1. Ge, ultrathin sheet: PET-MAD-S 1.6 (machine-learned potential) lowest Γ-point phonon frequency excluding acoustic modes (imaginary reported as negative) -109.5 cm⁻¹